DFT results

Task: estimate the PET-OMat-S+D3(BJ) (machine-learned potential) result for AlTe (aluminum monotelluride) (#160).
Answer: volume 30.3 Å³ per atom

Q: What does HSE06 give for Zr2Pt2GaBi (#122)?
A: The calculated smallest direct gap is 1.252 eV.

Q: What does PBEsol give for Li2YAlSe2S2 (#5)?
A: The volume is 23.3 Å³ per atom.

Q: What does r2SCAN+D3(BJ) give for PdTaNbS4Se2 (#8)?
A: The calculated band gap is 0.00 eV.